Simulation summary

Formula, System, Method, Remark, Mean length of the bonds involved in the stretch [Å]
α-cristobalite SiO2(101) with 4.9 single silanols per nm², "band of the symmetric Si-C stretch of CH3 bonded to Si (mixed with the Si-O stretch of O bonded to C and Si; motion of the slab's own bonds; one mode per cell) at the reacting site after the step O-H* + SiMe3(OMe) → O-SiMe2(OMe)* + CH4, 1.6 nm² cell", DFT (PBEsol), the product may have lower forms, 1.851